Q: What does r²SCAN-D4//ωB97X-D3(BJ) give for the gas-phase dissociative ionization e⁻ + SH(OiPr) → SH⁺ + OiPr + 2 e⁻ (remark: not checked against measurements)?
A: The thermochemical threshold energy at 0 K is 12.76 eV.

Task: estimate the CCSD(T)//ωB97X-D3(BJ) result for the gas-phase dissociative ionization e⁻ + SiCl2(PMe3) → SiCl2 + PMe3⁺ + 2 e⁻ (remark: not checked against measurements).
Answer: thermochemical threshold energy at 0 K 8.90 eV

Q: What does r²SCAN-D4//ωB97X-D3(BJ) give for the AsF + Br⁺ + 2e⁻ channel in the electron ionization of gas-phase AsFBr (remark: not checked against measurements)?
A: The thermochemical threshold energy at 0 K is 14.69 eV.

Q: What does B2GP-PLYP-D3(BJ)//ωB97X-D3(BJ) give for the TeH⁺ + Cl + 2e⁻ channel in electron ionization of gaseous TeHCl (remark: not checked against measurements)?
A: The thermochemical threshold energy at 0 K is 11.39 eV.

Task: estimate the CCSD(T)//ωB97X-D3(BJ) result for the gas-phase dissociative ionization e⁻ + AlH(NH2)2 → AlH(NH2) + NH2⁺ + 2 e⁻ (remark: not checked against measurements).
Answer: thermochemical threshold energy at 0 K 15.74 eV

Task: estimate the CCSD(T)//ωB97X-D3(BJ) result for the reaction H2CN(g) + e⁻ → N⁺(g) + CH2⁻(g) + e⁻ (parent molecule: methaniminyl radical) (remark: not checked against measurements).
Answer: thermochemical threshold energy at 0 K 20.16 eV

Task: estimate the PBE0-D3(BJ)//ωB97X-D3(BJ) result for the gas-phase dissociative electron attachment e⁻ + AsO2F → AsOF + O⁻ (remark: not checked against measurements).
Answer: thermochemical threshold energy at 0 K 1.23 eV

Task: estimate the r²SCAN-D4//ωB97X-D3(BJ) result for the RuCl2 + H⁺ + 2e⁻ channel in the electron ionization of gas-phase RuHCl2 (remark: not checked against measurements).
Answer: thermochemical threshold energy at 0 K 16.06 eV